{"formula": "Ho₃Ni₆Si₂", "sg": "Im-3m", "xc": "PBE", "volume [Å³/atom]": 15.1}
{"formula": "CdGeCS", "sg": "Pmm2", "xc": "PET-MAD-S 1.6 (machine-learned potential)", "volume [Å³/atom]": 17.9}
{"formula": "TaWRu3Co3", "sg": "P4mm", "xc": "PBEsol", "volume [Å³/atom]": 12.8}
{"formula": "TiPS₃", "sg": "R-3", "case": "-2% biaxial strain in the (0001) plane", "xc": "PBE+D3(BJ)", "volume [Å³/atom]": 17.7}